Calculated properties

Task: estimate the PBEsol result for Sc2AlGaO6 in R3.
Answer: mixing energy relative to ScAlO3 and ScGaO3 in the R32 structure -2.568 meV per atom